Relaxed structures from a DFT study of these cases:
- cleavage on the (101) plane of NbAl3 (I4/mmm); D022 structure
- the (101) surface of NbAl3 (I4/mmm); D022 structure

They can include metastable forms, forms that only their symmetry keeps from distorting, and reference structures, such as a clean host or a free molecule. Many lattices were held, and may come from another functional. Learned potentials proposed many of the starting structures, and made any amorphous part.

A slab (15 Al and 5 Nb atoms), relaxed in r2SCAN with the first 6 atoms held:
20
Lattice="3.8321 0 0 1.9161 4.6948 0 0 0 29.1" pbc="T T F"
Al 3.832 1.954 12.372
Nb 3.832 4.692 13.247
Al 1.916 2.736 14.121
Al 3.832 0.779 14.996
Al 3.832 3.517 15.871
Nb 1.916 1.561 16.745
Nb 3.832 1.601 6.402
Al 3.832 4.341 7.072
Al 1.916 2.445 7.949
Al 3.832 0.418 8.854
Nb 3.832 3.144 9.765
Al 1.916 1.185 10.615
Al 1.916 3.935 11.491
Al 1.916 4.29 17.634
Al 3.832 2.313 18.523
Al 1.916 0.365 19.407
Nb 1.916 3.115 20.244
Al 3.832 1.137 21.116
Al 3.832 3.923 22.185
Al 1.916 1.889 22.796

A slab (15 Al and 5 Nb atoms), relaxed in r2SCAN with the first 6 atoms held:
20
Lattice="3.8321 0 0 1.9161 4.6948 0 0 0 29.1" pbc="T T F"
Al 1.916 1.172 12.372
Al 1.916 3.91 13.247
Al 3.832 1.954 14.121
Nb 3.832 4.692 14.996
Al 1.916 2.736 15.871
Al 3.832 0.779 16.745
Al 1.916 0.43 6.378
Al 1.916 3.426 7.125
Nb 3.832 1.566 7.968
Al 3.832 4.29 8.903
Al 1.916 2.295 9.757
Al 3.832 0.382 10.621
Nb 3.832 3.126 11.485
Al 3.832 3.524 17.633
Nb 1.916 1.569 18.48
Al 1.916 4.303 19.389
Al 3.832 2.342 20.249
Al 1.916 0.34 21.181
Nb 1.916 3.071 21.967
Al 3.832 1.25 22.744

A slab (30 Al and 10 Nb atoms), relaxed in r2SCAN with the first 12 atoms held:
40
Lattice="1.9161 4.6948 0 -5.7482 4.6948 0 0 0 29.1" pbc="T T F"
Al -3.832 5.866 12.372
Al 0 5.866 12.372
Al -1.916 3.91 13.247
Al -3.832 8.605 13.247
Al 0 1.954 14.121
Al -1.916 6.648 14.121
Nb -3.832 4.692 14.996
Nb 0 4.692 14.996
Al -1.916 2.736 15.871
Al -3.832 7.43 15.871
Al 0 0.779 16.745
Al -1.916 5.474 16.745
Al -3.831 5.127 6.377
Al 0.001 5.127 6.377
Al -1.916 3.426 7.124
Al -3.832 8.121 7.124
Nb 0 1.564 7.969
Nb -1.916 6.259 7.969
Al -3.832 4.29 8.903
Al 0 4.29 8.903
Al -1.916 2.294 9.758
Al -3.832 6.989 9.758
Al 0 0.383 10.622
Al -1.916 5.078 10.622
Nb 0 3.127 11.485
Nb -1.916 7.821 11.485
Al -3.832 3.523 17.633
Al 0 3.523 17.633
Nb -1.916 1.567 18.481
Nb -3.832 6.262 18.481
Al -1.916 4.301 19.389
Al -3.832 8.996 19.389
Al 0 2.34 20.25
Al -1.916 7.035 20.25
Al -3.832 5.032 21.179
Al 0 5.032 21.179
Nb -1.917 3.067 21.969
Nb -3.833 7.762 21.969
Al 0 1.244 22.746
Al -1.916 5.939 22.746

A slab (30 Al and 10 Nb atoms), relaxed in r2SCAN with the first 10 atoms held:
40
Lattice="1.9161 4.6948 0 -5.7482 4.6948 0 0 0 30" pbc="T T F"
Al -1.915 3.911 13.247
Al -3.832 8.606 13.247
Al 0.001 1.955 14.122
Al -1.915 6.65 14.122
Nb -3.832 4.693 14.997
Nb 0.001 4.693 14.997
Al -1.915 2.737 15.871
Al -3.832 7.432 15.871
Al 0.001 0.78 16.746
Al -1.915 5.475 16.746
Al -3.843 5.228 6.402
Al -1.93 3.48 7.128
Al -3.821 8.197 7.14
Nb 0.018 1.622 8.039
Nb -1.927 6.3 8.047
Al -0.004 4.368 8.773
Al -3.823 4.324 8.917
Al -1.91 2.366 9.73
Al -3.834 7.093 9.745
Al -0.015 0.413 10.607
Al -1.896 5.097 10.61
Nb -3.832 3.137 11.514
Nb 0.001 3.141 11.508
Al -3.832 5.87 12.362
Al 0.002 5.876 12.367
Al -3.832 3.516 17.631
Al -0.001 3.51 17.626
Nb -3.831 6.249 18.479
Nb 0 6.245 18.485
Al -1.9 4.279 19.386
Al -3.851 8.984 19.383
Al -1.913 6.988 20.248
Al -0.005 2.325 20.263
Al -3.84 5.063 21.077
Al 0.005 5.019 21.22
Nb -3.82 7.782 21.946
Nb -1.933 3.07 21.955
Al 0.015 1.212 22.865
Al -1.926 5.884 22.853
Al -3.82 4.159 23.591

A slab (30 Al and 10 Nb atoms), relaxed in r2SCAN with the first 12 atoms held:
40
Lattice="3.8321 0 0 0 9.3896 0 0 0 29.1" pbc="T T F"
Al 1.916 1.172 12.372
Al 0 5.866 12.372
Al 1.916 3.91 13.247
Al 0 8.605 13.247
Al 0 1.954 14.121
Al 1.916 6.648 14.121
Nb 0 4.692 14.996
Nb 1.916 9.387 14.996
Al 1.916 2.736 15.871
Al 0 7.43 15.871
Al 0 0.779 16.745
Al 1.916 5.474 16.745
Al 1.916 0.438 6.373
Al 0 5.132 6.373
Al 1.916 3.428 7.123
Al 0 8.123 7.123
Nb 0 1.566 7.969
Nb 1.916 6.261 7.969
Al 0 4.292 8.901
Al 1.916 8.987 8.901
Al 1.916 2.296 9.758
Al 0 6.991 9.758
Al 0 0.384 10.621
Al 1.916 5.079 10.621
Nb 0 3.128 11.486
Nb 1.916 7.822 11.486
Al 0 3.522 17.632
Al 1.916 8.216 17.632
Nb 1.916 1.564 18.481
Nb 0 6.259 18.481
Al 1.916 4.296 19.388
Al 0 8.991 19.388
Al 0 2.334 20.249
Al 1.916 7.029 20.249
Al 1.916 0.332 21.176
Al 0 5.027 21.176
Nb 1.916 3.06 21.966
Nb 0 7.755 21.966
Al 0 1.234 22.744
Al 1.916 5.929 22.744

A slab (30 Al and 10 Nb atoms), relaxed in r2SCAN with the first 10 atoms held:
40
Lattice="3.8321 0 0 0 9.3896 0 0 0 30" pbc="T T F"
Al 1.917 3.911 13.248
Al 0.001 8.606 13.248
Al 0.001 1.955 14.122
Al 1.917 6.65 14.122
Nb 0.001 4.693 14.997
Nb 1.917 9.388 14.997
Al 1.917 2.737 15.872
Al 0.001 7.432 15.872
Al 0.001 0.78 16.746
Al 1.917 5.475 16.746
Al 0.001 5.161 6.441
Al 1.917 3.447 7.131
Al 0.001 8.159 7.195
Nb 0.001 1.648 7.995
Nb 1.917 6.276 8.059
Al 1.917 9.075 8.742
Al 0.001 4.312 8.944
Al 1.917 2.336 9.725
Al 0.001 7.06 9.765
Al 0.001 0.391 10.582
Al 1.917 5.103 10.643
Nb 0.001 3.125 11.508
Nb 1.917 7.833 11.515
Al 1.917 1.17 12.357
Al 0.001 5.874 12.381
Al 0.001 3.521 17.637
Al 1.917 8.207 17.613
Nb 1.917 1.567 18.486
Nb 0.001 6.248 18.479
Al 1.917 4.301 19.412
Al 0.001 8.979 19.351
Al 1.917 7.021 20.229
Al 0.001 2.356 20.269
Al 1.917 0.38 21.05
Al 0.001 5.006 21.252
Nb 0.001 7.806 21.935
Nb 1.917 3.044 21.999
Al 1.917 5.922 22.799
Al 0.001 1.245 22.863
Al 1.917 8.921 23.553

A slab (30 Al and 10 Nb atoms, net moment 2.6 μB), relaxed in r2SCAN with the first 10 atoms held:
40
Lattice="1.9161 4.6948 0 -5.7482 4.6948 0 0 0 30" pbc="T T F"
Al -1.915 3.911 13.247
Al -3.832 8.606 13.247
Al 0.001 1.955 14.122
Al -1.915 6.65 14.122
Nb -3.832 4.693 14.997
Nb 0.001 4.693 14.997
Al -1.915 2.737 15.871
Al -3.832 7.432 15.871
Al 0.001 0.78 16.746
Al -1.915 5.475 16.746
Al -3.837 5.217 6.398
Al -1.931 3.474 7.134
Al -3.818 8.194 7.147
Nb 0.025 1.619 8.037
Nb -1.935 6.296 8.043
Al -0.004 4.364 8.778
Al -3.823 4.319 8.92
Al -1.909 2.369 9.73
Al -3.833 7.082 9.755
Al -0.013 0.406 10.611
Al -1.897 5.095 10.614
Nb -3.829 3.133 11.512
Nb 0 3.138 11.505
Al -3.832 5.868 12.367
Al 0.003 5.873 12.37
Al -3.831 3.519 17.626
Al -0.001 3.513 17.623
Nb 0.001 6.249 18.488
Nb -3.834 6.254 18.481
Al -1.902 4.285 19.382
Al -3.85 8.987 19.379
Al -1.914 6.999 20.239
Al -0.006 2.323 20.263
Al -3.84 5.068 21.073
Al 0.005 5.022 21.216
Nb -1.94 3.073 21.956
Nb -3.812 7.785 21.95
Al -1.929 5.888 22.846
Al 0.016 1.218 22.859
Al -3.826 4.17 23.595
